DFT results

According to PBEsol, tetragonal Ag<sub>5</sub>Fe<sub>4</sub> [I4/mmm, No. 139] has a c<sub>13</sub> of 119.9 GPa, a c<sub>33</sub> of 163.1 GPa, a c<sub>44</sub> of 70.23 GPa, a maximum site-projected spin moment of 2.579 μB, a Poisson's ratio (Hill) of 0.348 and a longitudinal wave velocity of the polycrystalline aggregate of 4.441 km s⁻¹.
At the HSE06+D3(BJ) level, tetragonal BiYO<sub>2</sub>I<sub>2</sub> [P4mm, No. 99] shows a c<sub>13</sub> of 19.07 GPa, a c<sub>33</sub> of 39.07 GPa, a c<sub>44</sub> of 19.42 GPa and a Poisson's ratio (Hill) of 0.223.
At the PBEsol+D3 level, rhombohedral Al<sub>2</sub>MgTe<sub>4</sub> [R-3m, No. 166] shows a c<sub>13</sub> of 13.10 GPa, a c<sub>33</sub> of 45.93 GPa, a c<sub>44</sub> of 9.01 GPa and a Poisson's ratio (Hill) of 0.308.
According to PBEsol, tetragonal ordered Ba<sub>0.5</sub>Sr<sub>0.25</sub>Ca<sub>0.25</sub> [P4mm, No. 99] has a c<sub>13</sub> of 9.61 GPa, a c<sub>33</sub> of 15.88 GPa, a c<sub>44</sub> of 12.11 GPa, an orientationally averaged unscreened plasma frequency of 1.755 eV, an in-plane Drude plasma frequency of 1.692 eV and a (ρλ)_avg over directions of 44.54 10⁻¹⁶ Ω m².
According to LDA, tetragonal Al<sub>2</sub>AgLiTe<sub>4</sub> [I-4, No. 82] has a c<sub>13</sub> of 36.29 GPa, a c<sub>33</sub> of 54.44 GPa, a c<sub>44</sub> of 21.26 GPa, a Poisson's ratio (Hill) of 0.338, a longitudinal wave velocity of the polycrystalline aggregate of 3.588 km s⁻¹ and a transverse elastic wave velocity in the polycrystal of 1.777 km s⁻¹.
According to HSE06, rhombohedral HfZrPb<sub>2</sub>O<sub>6</sub> [R3m, No. 160] has a c<sub>13</sub> of 79.42 GPa, a c<sub>33</sub> of 196.6 GPa, a c<sub>44</sub> of 54.10 GPa, a Poisson's ratio (Hill) of 0.293, a longitudinal wave velocity of the polycrystalline aggregate of 4.975 km s⁻¹ and a transverse elastic wave velocity in the polycrystal of 2.691 km s⁻¹.
At the HSE06 level, tetragonal Co<sub>2</sub>RhNb [P4/mmm, No. 123] shows a c<sub>13</sub> of 181.2 GPa, a c<sub>33</sub> of 420.2 GPa, a c<sub>44</sub> of 193.3 GPa, a Poisson's ratio (Hill) of 0.254, a longitudinal wave velocity of the polycrystalline aggregate of 6.815 km s⁻¹ and a transverse elastic wave velocity in the polycrystal of 3.915 km s⁻¹.
According to vdW-DF2, tetragonal GeSi<sub>4</sub>C<sub>4</sub>Sn [I-4, No. 82] has a c<sub>13</sub> of 72.80 GPa, a c<sub>33</sub> of 247.8 GPa, a c<sub>44</sub> of 144.5 GPa, a Poisson's ratio (Hill) of 0.153, a calculated Vickers hardness (empirical relation) of 17.71 GPa and a longitudinal wave velocity of the polycrystalline aggregate of 8.294 km s⁻¹.